First-principles data

orthorhombic Ca2Si in Pnma; r2SCAN+rVV10; bulk modulus 40 GPa
SmNb2N4 (130) in Cmcm; DFT (r2SCAN); surface energy 1.2 J/m²